First-principles data

When monoclinic SnBr2 (C2/m, monoclinic) is calculated with r2SCAN+rVV10, the lattice constant a is 13.16 Å, the lattice constant b is 4.261 Å, the lattice constant c is 10.02 Å, the density is 4.940 g/cm³, the mean distance to the nearest neighbour is 2.887 Å and the β of the conventional cell is 91.87 °. Measurements on SnBr2 (Pnma) find a density of 4.923 g/cm³.